Calculated properties

| Crystal | Symmetry | Theory | Result |
|---|---|---|---|
| gillespite-type SrCrSi4O10 | - | r2SCAN | isotropic shear modulus μ (Hill approximation) 38.42 GPa; E_Hill 102.1 GPa; single-crystal elastic constant C11 205.8 GPa; single-crystal elastic constant C12 93.57 GPa; single-crystal elastic constant C13 62.75 GPa; single-crystal elastic constant C33 108.1 GPa |
| PdTi2Te4 | C2/m | PET-OMat-S (machine-learned potential) | isotropic shear modulus μ (Hill approximation) 28.91 GPa; E_Hill 74.16 GPa; Voigt-Reuss-Hill Poisson ratio ν_VRH 0.282; polycrystalline longitudinal elastic wave velocity vl 3.696 km s⁻¹; polycrystalline shear wave velocity 2.035 km s⁻¹; Debye temperature (elastic) 233.4 K |
| Ir2Pb5 | C2/c, #15 | PET-OMat-S (machine-learned potential) | isotropic shear modulus μ (Hill approximation) 15.93 GPa; E_Hill 44.46 GPa; Voigt-Reuss-Hill Poisson ratio ν_VRH 0.396; polycrystalline longitudinal elastic wave velocity vl 2.629 km s⁻¹; polycrystalline shear wave velocity 1.092 km s⁻¹; Debye temperature (elastic) 125.4 K |
| Ce2O2Cl5 | Cmmm | MACE-MPA-0 (machine-learned potential) | isotropic shear modulus μ (Hill approximation) 13.94 GPa; E_Hill 35.70 GPa; Voigt-Reuss-Hill Poisson ratio ν_VRH 0.280; polycrystalline longitudinal elastic wave velocity vl 3.795 km s⁻¹; polycrystalline shear wave velocity 2.097 km s⁻¹; Debye temperature (elastic) 227.8 K |